Simulation summary

LaPdAuGe2 [P4/nmm]
functional: HSE12
calculated band gap: 0.0 eV

In2BiSbO4 [P2/m]
functional: LDA
calculated band gap: 0.0 eV

MgTi3O6 [R-3], (11-20) surface, 10.3 Å thin film
functional: HISS
calculated band gap: 1.9 eV

ordered K0.4Li0.6Br [C2/m], (0 1 0) surface, 6.3 Å thin film
functional: PBEsol
calculated band gap: 3.9 eV

MgY2GeO6 [R-3], (11-20) surface, 5.4 Å film
functional: r2SCAN+rVV10
calculated band gap: 3.8 eV

KNaMg2Bi2 [P4mm]
functional: HSE06
calculated band gap: 0.7 eV

Au4Cu2Zn3, thin film exposing the (001) face, roughly 12 angstroms thick, using the ordered phase's crystallographic axes, outermost gold atoms replaced by palladium
functional: HSE06
calculated band gap: 0.0 eV

HfRuPdGa [I-4m2], (1 0 0) surface, 6.3 Å thin film
functional: HSE06
calculated band gap: 0.0 eV